First-principles data

| formula | symmetry | case | theory | conduction band minimum below the vacuum level [eV] |
|---|---|---|---|---|
| Cd5S2Te3 | Imm2 | (100) slab, film 4.4 angstroms in thickness | GAM | 3.51 |